First-principles data

Within SOGGA, ordered Ca₃Mg₀.₅Cd₁.₅In [I4mm, No. 107] is found to have a DOS near EF (about ±0.4 eV) of 0.588 states/eV per atom. Ta₃InB₈ [P6/mmm, No. 191] was studied in PBEsol, where its DOS near EF (about ±0.4 eV) equals 0.247 states/eV per atom, its Hill-averaged shear modulus GH equals 112.9 GPa, its aggregate Young's modulus Y (VRH) equals 278.1 GPa, its elastic modulus C11 equals 543.5 GPa, its elastic modulus C12 equals 69.31 GPa and its elastic modulus C13 equals 66.89 GPa. Within r2SCAN+rVV10, HgGa₃Ni₂Co₂ [Fmmm, No. 69] is found to have a DOS near EF (about ±0.4 eV) of 0.455 states/eV per atom, a spin polarisation near the Fermi level of -15.52 % and a highest spin moment of any atom of 1.298 μB. Within HSE06, InGa₅PBi₅ [P3m1, No. 156] is found to have a DOS near EF (about ±0.4 eV) of 0.076 states/eV per atom. Within PBEsol, Ga₃RuMn₂ [P4/mmm, No. 123] (remark: doubtful: it relaxed to a cell whose proportions differ from the given one's by over 8%) is found to have a DOS near EF (about ±0.4 eV) of 0.750 states/eV per atom, a spin polarisation near the Fermi level of -44.07 %, an ω_max(Γ) of the simulation cell of 268.6 cm⁻¹ and a highest spin moment of any atom of 2.056 μB. Within PBEsol, AgZnPd₄Ca₄ [C2/m, No. 12] is found to have a DOS near EF (about ±0.4 eV) of 0.380 states/eV per atom, a Hill-averaged shear modulus GH of 28.57 GPa, an aggregate Young's modulus Y (VRH) of 75.68 GPa, an ω_max(Γ) of the simulation cell of 227.3 cm⁻¹, a ΔH_mix relative to Ca₂Pd₂Zn (Immm) and Ca₂Pd₂Ag (Immm) of -5.401 meV atom⁻¹ and a νH of 0.325. Nb2PtNi [Cmmm] was studied in LDA, where its DOS near EF (about ±0.4 eV) equals 0.735 states/eV per atom. Mo₂MgO₄ [Fd3̄m, No. 227] (at a pressure of 12 GPa) was studied in r2SCAN+SOC, where its DOS near EF (about ±0.4 eV) equals 0.430 states/eV per atom. LaBaTe₂ [C2/m, No. 12] was studied in HSEsol, where its DOS near EF (about ±0.4 eV) equals 0.399 states/eV per atom. Within PBEsol, IrCoBaO₆ [P312, No. 149] is found to have a DOS near EF (about ±0.4 eV) of 0.580 states/eV per atom, a Hill-averaged shear modulus GH of 37.89 GPa, an aggregate Young's modulus Y (VRH) of 101.0 GPa, an ω_max(Γ) of the simulation cell of 713.0 cm⁻¹, a ΔH_mix relative to BaIr₂O₆ (P3̄1m) and BaCo₂O₆ (P3̄1m) of -58.35 meV atom⁻¹ and a νH of 0.332. TaMo3Se7Te [P3m1] was studied in optB86b-vdW, where its DOS near EF (about ±0.4 eV) equals 0.244 states/eV per atom. Zr₆C [P3̄1m, No. 162] was studied in AM05, where its DOS near EF (about ±0.4 eV) equals 1.052 states/eV per atom.